First-principles data

crystal & system & method & remark & change in the electron barrier on polarization switching (pointing away from the electrode minus toward it) [eV] \\
\hline
shorted FeCAP made of (001)-oriented Pca21 Hf$_{0.5}$Zr$_{0.5}$O$_2$ and (111)-oriented, titanium-terminated TiN electrodes & 8 cation planes thick, ordered alloy, rock-salt TiN strained to fit the film, abrupt single-domain model, polarization counted from cubic fluorite, with Sc in place of all the outermost cations and 1/2 O removed for each outermost cation at its top interface, at the bottom electrode & spin-polarized r2SCAN+rVV10 on geometries relaxed without spin & the same calculation in r2SCAN+rVV10 missed its lab check; electrons in the film probably pin an interface's barrier; includes any change in the interface's bonding & 0.41 \\